cubic intermetallic Nb$_6$RuAu [Pm$\bar{3}$] by SevenNet-l3i5 (machine-learned potential) → min. optical phonon freq. at Γ (imag. as negative) 74.76 cm-1
monoclinic yttrium scandium aluminum nitride YSc$_2$Al$_2$N$_5$ [Cm] by r2SCAN+D3(BJ) → average electron effective mass 0.35 m₀